Formula; Symmetry; Case; Theory; Result
Fe2Co; P-3m1; +2.4% biaxial strain in the (0001) plane, other dimensions held; PBEsol; "⟨d_NN⟩ 2.435 angstrom; d_min(Co–first shell) 2.435 angstrom; longest center-to-vertex distance in the Co coordination polyhedron 2.470 angstrom"
LaMgGa4; P6/mmm; -; PBEsol; volume per atom 19.9 Å3/atom
GeHf3SiTa; No. 40; -; HSE03+SOC; density of states within about 0.4 eV of the Fermi energy 0.359 states/eV per atom
Cl6CuInTi; No. 149; -; PBEsol+DMFT; "maximum dynamically screened moment of a d shell in the paramagnetic state 0.076 μB; max. instantaneous d moment 1.264 μB"